First-principles data

1. Pb₂Sb₂Te₅ in P3̄m1: r2SCAN+rVV10 distance to the next valence band 0.45 eV
2. SrCa₂Ti₂O₇ in P4₂/mnm: DFT-r2SCAN distance to the next valence band 0.00 eV
3. C14H10F3NO in P-1: r2SCAN+rVV10 distance to the next valence band 0.00 eV
4. orthorhombic MoF₆: r2SCAN+rVV10 distance to the next valence band 0.00 eV
5. ReSi₂O₃(PO₄)₃ in P1̄: DFT-r2SCAN distance to the next valence band 0.04 eV
6. C₅H₅AgN₂O₄ in C2/c: r2SCAN+rVV10 distance to the next valence band 0.00 eV
7. Cs₄PbO₄ in P2₁/c: r2SCAN+rVV10 distance to the next valence band 0.00 eV
8. RbNaWS₄ in P2₁/m: r2SCAN+rVV10 distance to the next valence band 0.01 eV
9. Fr₂GeCl₄ in I4/mmm: r2SCAN+rVV10 distance to the next valence band 2.32 eV
10. Mg₄B₆O₁₂Se in I4̄3m: DFT-r2SCAN distance to the next valence band 0.00 eV
11. BNH3F3 in Pbca: r2SCAN+rVV10 distance to the next valence band 0.00 eV
12. RbK₃Zn₂H₈ in P3̄m1: DFT-r2SCAN distance to the next valence band 0.19 eV
13. SrIn₂Se₄ in Fddd: r2SCAN+rVV10 distance to the next valence band 0.00 eV
14. Al₂CO in I4̄2d: DFT-r2SCAN distance to the next valence band 0.00 eV
15. Pb₂ZrTiO₆ in R3: DFT-r2SCAN distance to the next valence band 0.00 eV
16. BiRhS in P2₁3: DFT-r2SCAN distance to the next valence band 0.27 eV
17. C₇H₇BrOS in P2₁2₁2₁: r2SCAN+rVV10 distance to the next valence band 0.00 eV
18. Rb₂Ba₃Cu₂Sb₂S₁₀ in C2/m: r2SCAN+rVV10 distance to the next valence band 0.15 eV
19. In₇RhGeO₈ in F4̄3m: DFT-r2SCAN distance to the next valence band 0.00 eV
20. PbHgCdF6 in P-31c: DFT-r2SCAN distance to the next valence band 0.45 eV
21. Ba₂ZnBiAs in P2₁/m: r2SCAN+rVV10 distance to the next valence band 0.43 eV
22. CsPbTmBr6 in P312: r2SCAN+rVV10 distance to the next valence band 0.53 eV
23. Ca₇NbSi₄O₁₇F in Pc: DFT-r2SCAN distance to the next valence band 0.00 eV
24. BiAuIn4Se8 in R3m: r2SCAN+rVV10 distance to the next valence band 0.00 eV
25. RbPaOSe2 in P21/m: r2SCAN+rVV10 distance to the next valence band 0.01 eV
26. Ag₂Al₂Te₃Se in C2: r2SCAN+rVV10 distance to the next valence band 0.14 eV
27. ZrBr2Cl2 in P2/c: r2SCAN+rVV10 distance to the next valence band 0.00 eV
28. KPb₂Br₅ in P2₁/c: r2SCAN+rVV10 distance to the next valence band 0.01 eV
29. Cs2CeSe2I2 in I4/mmm: r2SCAN+rVV10 distance to the next valence band 1.05 eV
30. C₁₆H₃₈N₄O₄ in P1̄: r2SCAN+rVV10 distance to the next valence band 0.04 eV
31. Ca3AlN3 in P21/c: DFT-r2SCAN distance to the next valence band 0.00 eV
32. Ba₇Ti₂Nb₄O₂₁ in R3̄m: DFT-r2SCAN distance to the next valence band 0.00 eV